Calculations on the band of the rock of CH3 bonded to Si (the 3rd highest in wavenumber of 3 such; one mode per cell) at the reacting site after the step O-H* + SiMe3(NMe2) → O-SiMe3* + HNMe2 on dried a-SiO₂ with strained, exposed Si and 1.4 × 10¹⁴ free OH groups per cm² (computational cell 1.5 nm² in area) with rev-vdW-DF2 (remark: such values missed their lab check in r2SCAN+rVV10; one small patch, and a learned potential made the glass; the product may have lower forms) yield a vibrational frequency in the harmonic approximation of 662 cm⁻¹.

Calculations on the band of the free N-H stretch of hydrogen-bonded NH2 bonded to Hf and Si (the lower in wavenumber of 2 such; one mode per cell) at the reacting site after the step N-HfCl(NH2)2* + NH3 → N-Hf(NH2)3* + HCl (earlier: HfCl4 binds at N-H and loses Cl as HCl, then NH3 replaces the grafted group's Cl with NH2, releasing HCl (twice)) on β-Si3N4(0001) with 6.0 NH2 and 6.0 NH per nm² (1.5 nm² cell) with r²SCAN+rVV10 (remark: such values missed their lab check in r2SCAN+rVV10; the product may have lower forms) yield a vibrational frequency in the harmonic approximation of 3474 cm⁻¹ and a harmonic wavenumber after deuteration (H → D) of 2542 cm⁻¹.

Calculations on the band of the skeletal bend at Ti bonded to six O (mixed with the symmetric Hf-O stretch of O bonded to Hf and two Ti; one mode per cell) at the reacting site after the step HfCl4 → HfCl3* + Cl* on pristine rutile TiO₂(110) surface (computational cell 1.1 nm² in area) with DFT (PBEsol) (remark: such values missed their lab check in r2SCAN+rVV10; the product may have lower forms) yield a vibrational frequency in the harmonic approximation of 688 cm⁻¹.

With DFT (PBEsol), we obtain for the band of the Ge-H stretch of GeH2 bonded to Ge (one mode per cell) at the reacting site after the step Ge2H6(g) → Ge2H5* + H* (at the two atoms of one dimer (bare Ge and bare Ge)) on clean 2×1-reconstructed Si(001) surface (computational cell 2.4 nm² in area) (remark: the product may have lower forms) a vibrational frequency in the harmonic approximation of 1942 cm⁻¹.

With DFT (PBEsol), we obtain for the band of the bend of OH bonded to two Hf (mixed with the antisymmetric Hf-O stretch of O bonded to three Hf; the 3rd highest in wavenumber of 4 such; one mode per cell) at the reacting site after the step O-HfCl3* + H2O → O-HfCl2(OH)* + HCl (earlier: HfCl4 binds at O-H and loses Cl as HCl) on hydroxylated m-HfO₂(1̄11) with 2.3 terminal and 2.3 bridging OH groups per nm² (computational cell 1.3 nm² in area) (remark: such values missed their lab check in r2SCAN+rVV10; the product may have lower forms) a vibrational frequency in the harmonic approximation of 657 cm⁻¹.

With DFT (PBEsol), we obtain for the band of the antisymmetric N-C stretch of CH3 bonded to N (one mode per cell) at the reacting site after the step SiMe3(NMe2) → SiMe3* + NMe2* on bare Ge(100), with buckled dimers (p(2×2)) (1.3 nm² cell) (remark: the product may have lower forms) a vibrational frequency in the harmonic approximation of 1189 cm⁻¹.

Calculations on the band of the C-C stretch of C bonded to two C and two Mo (mixed with the bend of CH bonded to two C and two Mo; C-C stretch of CH bonded to two C and Mo; one mode per cell) at the reacting site after the step C5H5* → C5H4* + H* (earlier: Cp is adsorbed alone) on Mo(110) with no preadsorbed species (computational cell 1.1 nm² in area) with r²SCAN+rVV10 (remark: such values missed their lab check in r2SCAN+rVV10; the product may have lower forms) yield a vibrational frequency in the harmonic approximation of 1273 cm⁻¹.

With RPBE at r²SCAN's lattice, we obtain for a Fe–Si defect pair (FeGa–SiGa) in GaN (gallium mononitride) (charge 0, C1 symmetry, local vibrational mode: the 3rd highest of 8, mainly a stretch of N-Si) (remark: may lie within the host's longitudinal optical band) a vibrational frequency in the harmonic approximation of 760 cm⁻¹.

With r²SCAN+rVV10, we obtain for the band of the symmetric Mo-F stretch of F bonded to Mo (one mode per cell) at the reacting site after the step MoF6 → MoF5* + F* on bare Ir(111) (1.0 nm² cell) (remark: such values missed their lab check in r2SCAN+rVV10; the product may have lower forms) a vibrational frequency in the harmonic approximation of 663 cm⁻¹.

With rev-vdW-DF2, we obtain for the band of the Si-O stretch of O bonded to Ga and Si (one mode per cell) at the reacting site before the step O-SiH2(NEt2)* + H2O → O-SiH2(OH)* + HNEt2 (earlier: SiH2(NEt2)2 binds at O-H and loses NEt2 as HNEt2) on amorphous InGaZnO4 with 6.9 OH per nm² (1.2 nm² cell) (remark: such values missed their lab check in r2SCAN+rVV10; one small patch, and a learned potential made the glass) a vibrational frequency in the harmonic approximation of 936 cm⁻¹.

With rev-vdW-DF2, we obtain for the band of the bend of CH bonded to two C and Ru (mixed with the C-C stretch of CH bonded to two C and Ru; the highest in wavenumber of 5 such; 2 modes per cell) at the reacting site after the step O-H* + RuCp2 → O-Ru(C5H5)* + CpH on hydroxylated (0001) surface of α-Al₂O₃ at a bridging OH coverage of 15.3 nm⁻² (computational cell 1.4 nm² in area) (remark: such values missed their lab check in r2SCAN+rVV10; the product may have lower forms) an intensity-weighted average harmonic wavenumber of 1373 cm⁻¹.

Calculations on the band of the bend of OH bonded to Ga (4 modes per cell) at the reacting site before the step O-H* + SiMe3(NMe2) → O-SiMe3* + HNMe2 on GaAs(110) passivated with one OH group on every outermost Ga and one H atom on every outermost As (computational cell 1.4 nm² in area) with r²SCAN+rVV10 yield an intensity-weighted average harmonic wavenumber of 852 cm⁻¹ and a harmonic wavenumber after deuteration (H → D) of 613 cm⁻¹.

With RPBE at r²SCAN's lattice, we obtain for a B-for-Mg substitution (BMg) in MgO (magnesium monoxide) (charge +1, C3v symmetry, local vibrational mode: the highest of 3, 2-fold degenerate) (remark: its lab check passed, but had no case like this) a vibrational frequency in the harmonic approximation of 1118 cm⁻¹.

Calculations on a Si–Si defect pair (SiLa–SiLa) in hexagonal lanthanum sesquioxide (charge 0, C1 but nearly Cs symmetry, local vibrational mode: the 2nd highest of 6, mainly a stretch of O-Si) with r2SCAN meta-GGA (remark: its lab check passed, but had no case like this) yield a vibrational frequency in the harmonic approximation of 827 cm⁻¹, a harmonic LVM frequency (²⁸Si → ³⁰Si at both defect Si atoms) of 820 cm⁻¹ and a harmonic frequency ω with an O atom 1.65 Å away from the defect's Si labeled as ¹⁸O instead of ¹⁶O of 800 cm⁻¹.

With rev-vdW-DF2, we obtain for the band of the umbrella of CH3 bonded to C (one mode per cell) at the reacting site after the step Pt(MeCp)Me3 → Pt(MeCp)Me2* + Me* on (2×2)-O/Ru(0001), 0.25 ML in hcp hollow sites (computational cell 1.0 nm² in area) (remark: such values missed their lab check in r2SCAN+rVV10; the product may have lower forms) a vibrational frequency in the harmonic approximation of 1360 cm⁻¹.

With PBEsol at r²SCAN's lattice, we obtain for O on F's site next to Y on Ca's site in CaF2 in Fm-3m (charge +1, Cs symmetry, local vibrational mode: the only one) (remark: may lie within the host's longitudinal optical band) a vibrational frequency in the harmonic approximation of 444 cm⁻¹.